Calculated properties

- zinc indium selenide (ZnIn₂Se₄) [#111]: HSE06 hybrid DFT CBM effective mass 0.15 m_0
- Sn2GeS6 [R-3]: r²SCAN+rVV10 CBM effective mass 0.42 m_0
- KMgIrCl6 [P312]: DFT (PBEsol) (remark: doubtful) CBM effective mass 3.92 m_0
- GdOH [#166], under biaxial strain of +3% in the (0001) plane: DFT (PBEsol) (remark: doubtful) CBM effective mass 8.21 m_0
- brownmillerite Sr2In2O5 [Ima2], +1.6% biaxial strain in the (100) plane, other dimensions held: r2SCAN meta-GGA CBM effective mass 0.31 m_0
- NaSrSbCl₆ [#149]: HSE06 hybrid DFT CBM effective mass 1.13 m_0
- C₁₈H₁₆N₄O₂ [#2], 4 GPa: DFT-LDA CBM effective mass 4.47 m_0
- CS2 [P42/mnm], at 2 GPa: mBJ CBM effective mass 1.16 m_0
- Ca2NbN3 [C2/c], -3% biaxial strain in the (010) plane, other dimensions held: DFT (PBEsol) CBM effective mass 0.89 m_0
- PbInAsSe [R3m]: r2SCAN meta-GGA CBM effective mass 0.40 m_0
- LiTaS₃ [#62]: r2SCAN meta-GGA CBM effective mass 0.82 m_0
- AgPbSeF [P4/nmm], +1% biaxial strain in the (001) plane: r²SCAN+rVV10 CBM effective mass 0.75 m_0
- Pb₂H₂Cl₄ [#14]: rMS-RPBEl CBM effective mass 0.78 m_0
- Sr₄N₂HBr [#166]: LAK CBM effective mass 0.82 m_0
- InAl₂As₂Sb [#8]: mBEEF CBM effective mass 0.10 m_0
- carbonyl sulfide (COS) [#160], 1.5 GPa: r²SCAN+D3(BJ) CBM effective mass 1.49 m_0
- Li4Sr4As3P [Pm], at 3 GPa: r2SCAN meta-GGA CBM effective mass 0.50 m_0
- Al₈PAs₅Sb₂ [#160]: WC CBM effective mass 0.34 m_0
- Ga₂Al₂BP₅ [#160]: HLE17 CBM effective mass 0.22 m_0
- 3R-silver gallium oxide, +1.6% strain along [0001], no Poisson relaxation: DFT-LDA CBM effective mass 0.34 m_0
- CsKIn2F6 [R3], +0.8% biaxial strain in the (10-10) plane: DFT (PBEsol) (remark: doubtful) CBM effective mass 0.67 m_0
- Cd₃Mg₂Se₄Te [#160]: HISS+SOC CBM effective mass 0.17 m_0
- Mg₄ZnSeTe₄ [#8], under biaxial strain of +2.25% in the (001) plane: HSE06 hybrid DFT CBM effective mass 0.18 m_0
- α-oxygen [#12], 3 GPa: rVV10 CBM effective mass 1.74 m_0